First-principles data

With rVV10, we obtain for GaAl3N3As in Cm (at 4 GPa) an electronic DOS in a window of about ±0.2 eV centered on the Fermi energy of 0.080 states/eV per atom.
Calculations on rhombohedral PbSi3Ge4 in No. 160 with PBEsol yield an electronic DOS in a window of about ±0.2 eV centered on the Fermi energy of 0.158 states/eV per atom, an arithmetic mean of the Voigt and Reuss shear moduli of 31.81 GPa, a VRH-averaged elastic modulus E of 81.83 GPa, a second-order elastic constant C11 of 109.8 GPa, a second-order elastic constant C12 of 43.16 GPa and a second-order elastic constant C13 of 37.68 GPa.
With PBEsol+SOC, we obtain for tetragonal BaMgIn3 intermetallic in No. 119 an electronic DOS in a window of about ±0.2 eV centered on the Fermi energy of 0.332 states/eV per atom.
With LDA, we obtain for tetragonal titanium vanadium nitride TiV2N in No. 129 an electronic DOS in a window of about ±0.2 eV centered on the Fermi energy of 0.790 states/eV per atom.
With PBEsol, we obtain for cubic ScPd4Au intermetallic in No. 216 an electronic DOS in a window of about ±0.2 eV centered on the Fermi energy of 0.608 states/eV per atom, an arithmetic mean of the Voigt and Reuss shear moduli of 68.04 GPa, a VRH-averaged elastic modulus E of 179.9 GPa, a second-order elastic constant C11 of 242.4 GPa, a second-order elastic constant C12 of 131.9 GPa and a second-order elastic constant C44 of 78.18 GPa.
Calculations on quaternary Heusler VFeCoSi with TASK (remark: doubtful) yield an electronic DOS in a window of about ±0.2 eV centered on the Fermi energy of 0.345 states/eV per atom, a Fermi-surface average of vF of 2.519 10⁵ m/s, a spin polarization ratio near the Fermi energy of 52.07 % and a highest spin moment of any atom of 1.479 μ_B.
With SG4, we obtain for C15 NbCr2 an electronic DOS in a window of about ±0.2 eV centered on the Fermi energy of 1.153 states/eV per atom.
Calculations on Zr2TiAu in P4/mmm (-1.6% biaxial strain in the (100) plane) with HSE06 yield an electronic DOS in a window of about ±0.2 eV centered on the Fermi energy of 0.637 states/eV per atom, a Fermi-surface average of vF of 3.119 10⁵ m/s, a total energy per atom referenced to zero strain of 6.501 meV/atom and an avg. in-plane stress (+ = tension) of -3.304 GPa.